With PET-OMAD-S (machine-learned potential), we obtain for Zr_Sb^× in Zr6GeSb2 (P31m) (27-atom host supercell, chemical potentials taken from the elemental phases) a formation energy of 3.09 eV.
Calculations on Mg substituting for Zn in TiFe4Zn (F-43m) (1 in 4) with PBEsol (remark: doubtful) yield a density of states within about 0.4 eV of the Fermi level of 0.800 states/eV per atom, a spin polarisation near the Fermi level of 4.04 %, a net spin moment of the cell of 21.64 μB and a largest spin moment on one atom of 1.591 μB.
Calculations on Cl substituting for Se (site 3 of 4) in Ti2WMoSe8 (Imm2) (1 in 16) with optB88-vdW yield a density of states within about 0.4 eV of the Fermi level of 0.365 states/eV per atom.
With PBEsol+SOC, we obtain for UCrC2 (Pnma) a density of states within about 0.4 eV of the Fermi level of 1.059 states/eV per atom.
With HSE12s, we obtain for the (10-10) surface of YNi2In (P63/mmc) (3.8 Å film) a work function of 3.13 eV.
Calculations on BaPdZn2 (R3m) with PBEsol yield a volume of 23.5 Å³ per atom.
With optB88-vdW, we obtain for S_O in BaRhSbO6 (P312) (16.7% S doping) a theoretical widest gap near the Fermi level of 1.387 eV and a theoretical gap between filled and empty levels of 0.017 eV.
With PBEsol0, we obtain for Nb_Ta in TaO2F (Imma) (1-in-8 replacement) a theoretical widest gap near the Fermi level of 4.698 eV and a theoretical gap between filled and empty levels of 4.698 eV. Experiment gives undoped TaO2F (Pm-3m) an optical gap of 4.1 eV (powder, diffuse reflectance).